DFT results

diffusion of Ti within the plane of the Σ3 (111)/[1-10] symmetric tilt GB of FCC Al
functional: PBEsol
remark: the same calculation in r2SCAN missed its lab check
energy of substitutional Ti relative to the lowest-energy Ti configuration there: 0.00 eV
energy of the Ti–vacancy complex on Al sites above the most stable Ti configuration there: 0.62 eV